Simulation summary

tetragonal Al5GaScTi in P4/mmm, tetragonal
functional: r2SCAN
V/N: 16.2 A^3/atom

tetragonal LaO3Sr2 in I4/mmm, tetragonal
functional: r2SCAN+rVV10
V/N: 16.9 A^3/atom

orthorhombic Ga2Si4Sr in Cmc21, orthorhombic, NM calculation
functional: r2SCAN
V/N: 20.7 A^3/atom

monoclinic P4Si3 in P21/m, monoclinic
functional: r2SCAN
V/N: 22.4 A^3/atom

hexagonal InNSc2 in P63/mmc, hexagonal
functional: r2SCAN
V/N: 17.1 A^3/atom

monoclinic Ag2CdSe4Sn in P2/m, monoclinic
functional: r2SCAN
V/N: 22.4 A^3/atom

orthorhombic As3Cd2Ga3S3Zn in Pmm2, orthorhombic
functional: r2SCAN
V/N: 23.0 A^3/atom

rhombohedral MgS2V in R-3m, rhombohedral
functional: r2SCAN+rVV10
V/N: 16.7 A^3/atom